Simulation summary

a-In-Ga-O (cation ratio In:Ga = 2:1), In atom (bonded to 5 O; 3.04 Å from the defect) at interstitial H (charge -1; as a hydroxyl; nearest metals Ga at 2.4 Å, In at 2.6 Å, Ga at 2.8 Å, In at 3.0 Å and In at 3.1 Å)
functional: LAK on r2SCAN geometries
remark: such values missed their lab check, which had only other elements; a learned potential made the glass; metals trap two of the electrons, and in HSE06 such forms are almost never as stable as charge +1
¹¹⁵In C_Q: 326 MHz

non-crystalline In–Ga–Zn oxide with [In]:[Ga]:[Zn] = 2:3:1, In atom (bonded to 6 O at 2.13 to 2.37 Å), defect-free, melt-quenched sample 8
functional: HSE06 on r2SCAN geometries
remark: such values missed their lab check, which had only other elements; a learned potential made the glass
¹¹⁵In C_Q: 176 MHz

non-crystalline In–Ga–Zn oxide with [In]:[Ga]:[Zn] = 3:1:2, In atom (with a share of the trapped electrons; neighbours O at 2.15, 2.17 and 2.41 Å; nearest metal Zn at 2.99 Å; 1.99 Å from the defect) at an O vacancy holding one H (charge -1; as H on metal; the missing O was bonded to 1 In and 3 Zn; nearest metals Zn at 1.7 Å, Zn at 1.9 Å, In at 2.0 Å, Zn at 2.1 Å and Zn at 3.3 Å)
functional: DFT (r2SCAN)
remark: such values missed their lab check, which had only other elements; a learned potential made the glass; it may ionize in a larger cell; metals trap two of the electrons, and in HSE06 such forms are almost never as stable as charge +1; the sign means little, as η is near 1
¹¹⁵In C_Q: 271 MHz
asymmetry η_Q of the quadrupole coupling tensor: 0.87

non-crystalline In–Ga–Zn oxide with [In]:[Ga]:[Zn] = 2:1:3, In atom (bonded to 5 O; to 6 O without the defect; 3.55 Å from the defect) at interstitial H (charge -1; as a hydroxyl; nearest metals Zn at 2.5 Å, In at 2.7 Å, Zn at 2.7 Å, Zn at 2.8 Å and In at 3.1 Å)
functional: LAK on r2SCAN geometries
remark: such values missed their lab check, which had only other elements; a learned potential made the glass; metals trap two of the electrons, and in HSE06 such forms are almost never as stable as charge +1; includes a lasting rearrangement of the glass; the sign means little, as η is near 1
¹¹⁵In C_Q: -219 MHz

non-crystalline In–Ga–Zn oxide with [In]:[Ga]:[Zn] = 1:4:1, In atom (bonded to 5 O; to 4 O without the defect; 3.35 Å from the defect) at an O vacancy with one H 3.1 Å away (charge -1; as H on metal; the missing O was bonded to 3 Ga; the metals nearest to the vacant site are Ga at 1.6 Å, Ga at 2.3 Å, Ga at 2.6 Å, Ga at 3.0 Å and Zn at 3.2 Å)
functional: DFT (r2SCAN)
remark: such values missed their lab check, which had only other elements; a learned potential made the glass; it may ionize in a larger cell; metals trap two of the electrons, and in HSE06 such forms are almost never as stable as charge +1; includes a lasting rearrangement of the glass
¹¹⁵In C_Q: -134 MHz
asymmetry η_Q of the quadrupole coupling tensor: 0.68

non-crystalline In–Ga–Zn oxide with [In]:[Ga]:[Zn] = 4:1:1, In atom (bonded to 6 O at 2.05 to 2.53 Å), defect-free, melt-quenched sample 5
functional: HSE06 on r2SCAN geometries
remark: such values missed their lab check, which had only other elements; a learned potential made the glass
¹¹⁵In C_Q: 244 MHz

a-In-Zn-O (cation ratio In:Zn = 2:1), In atom (bonded to 5 O; 3.95 Å from the defect) at an O vacancy holding one H (charge +1; as H on metal; the missing O was bonded to 3 In and 1 Zn; nearest metals Zn at 2.0 Å, In at 2.1 Å, In at 2.2 Å, In at 2.8 Å and In at 3.5 Å)
functional: LAK on r2SCAN geometries
remark: such values missed their lab check, which had only other elements; a learned potential made the glass
¹¹⁵In C_Q: 178 MHz

a-In-Zn-O (cation ratio In:Zn = 5:1), In atom (bonded to 5 O; 3.93 Å from the defect) at interstitial H (charge +1; as a hydroxyl; nearest metals Zn at 2.4 Å, In at 2.7 Å, In at 2.8 Å, In at 3.0 Å and In at 3.5 Å)
functional: LAK on r2SCAN geometries
remark: such values missed their lab check, which had only other elements; a learned potential made the glass
¹¹⁵In C_Q: 247 MHz

a-In-Ga-O (cation ratio In:Ga = 1:1), In atom (bonded to 6 O; 3.00 Å from the defect) at interstitial H (charge +1; as a hydroxyl; nearest metals In at 2.6 Å, In at 2.6 Å, In at 3.0 Å, In at 3.4 Å and In at 3.4 Å)
functional: DFT (r2SCAN)
remark: such values missed their lab check, which had only other elements; a learned potential made the glass
¹¹⁵In C_Q: 228 MHz
asymmetry η_Q of the quadrupole coupling tensor: 0.29

amorphous In2O3, In atom (bonded to 5 O at 2.07 to 2.38 Å), defect-free, quenched sample 5
functional: DFT (r2SCAN)
remark: such values missed their lab check, which had only other elements; a learned potential made the glass
¹¹⁵In C_Q: 286 MHz
asymmetry η_Q of the quadrupole coupling tensor: 0.80

a-In-Ga-O (cation ratio In:Ga = 3:1), In atom (with a share of the trapped electrons; neighbours O at 2.15, 2.19, 2.23, 2.25 and 2.51 Å; nearest metal Ga at 2.87 Å; 5.15 Å from the defect) at interstitial H (charge -1; as a hydroxyl; nearest metals In at 2.4 Å, In at 2.6 Å, In at 2.8 Å, In at 2.8 Å and In at 3.5 Å)
functional: DFT (r2SCAN)
remark: such values missed their lab check, which had only other elements; a learned potential made the glass; it may ionize in a larger cell; metals trap two of the electrons, and in HSE06 such forms are almost never as stable as charge +1; includes a lasting rearrangement of the glass
¹¹⁵In C_Q: -207 MHz
asymmetry η_Q of the quadrupole coupling tensor: 0.86

non-crystalline In–Ga–Zn oxide with [In]:[Ga]:[Zn] = 5:1:3, In atom (bonded to 5 O; 3.29 Å from the defect) at interstitial H (charge -1; as a hydroxyl; nearest metals Zn at 2.6 Å, Zn at 2.6 Å, In at 2.6 Å, In at 2.6 Å and Ga at 2.7 Å)
functional: HSE06 on r2SCAN geometries
remark: such values missed their lab check, which had only other elements; a learned potential made the glass; metals trap two of the electrons, and in HSE06 such forms are almost never as stable as charge +1; includes a lasting rearrangement of the glass
¹¹⁵In C_Q: 148 MHz

amorphous In-Ga-Zn oxide (In:Ga:Zn = 2:1:1), In atom (bonded to 6 O at 2.12 to 2.34 Å), defect-free, quenched sample 8
functional: HSE06 on r2SCAN geometries
remark: such values missed their lab check, which had only other elements; a learned potential made the glass
¹¹⁵In C_Q: 213 MHz

non-crystalline In–Ga–Zn oxide with [In]:[Ga]:[Zn] = 5:1:6, In atom (bonded to 6 O; 3.06 Å from the defect) at interstitial H (charge +1; as a hydroxyl; nearest metals Zn at 2.5 Å, Zn at 2.5 Å, Zn at 2.5 Å, Zn at 2.6 Å and Zn at 2.8 Å)
functional: LAK on r2SCAN geometries
remark: such values missed their lab check, which had only other elements; a learned potential made the glass; includes a lasting rearrangement of the glass; the sign means little, as η is near 1
¹¹⁵In C_Q: 217 MHz

non-crystalline In–Ga–Zn oxide with [In]:[Ga]:[Zn] = 1:2:1, In atom (bonded to 6 O; to 5 O without the defect; 2.51 Å from the defect) at interstitial H (charge -1; as a hydroxyl; nearest metals Ga at 2.3 Å, Ga at 2.4 Å, In at 2.5 Å, Ga at 2.6 Å and In at 2.9 Å)
functional: LAK on r2SCAN geometries
remark: such values missed their lab check, which had only other elements; a learned potential made the glass; metals trap two of the electrons, and in HSE06 such forms are almost never as stable as charge +1; includes a lasting rearrangement of the glass
¹¹⁵In C_Q: 228 MHz

a-In-Zn-O (cation ratio In:Zn = 1:2), In atom (with a share of the trapped electrons; neighbours O at 2.11, 2.21, 2.29 and 2.35 Å; nearest metal Zn at 2.64 Å; 1.54 Å from the defect) at an O vacancy (charge 0; the missing O was bonded to 2 In and 2 Zn; nearest metals In at 1.5 Å, Zn at 1.9 Å, Zn at 2.4 Å, In at 2.5 Å and Zn at 2.9 Å)
functional: DFT (r2SCAN)
remark: such values missed their lab check, which had only other elements; a learned potential made the glass; includes a lasting rearrangement of the glass
¹¹⁵In C_Q: -250 MHz
asymmetry η_Q of the quadrupole coupling tensor: 0.34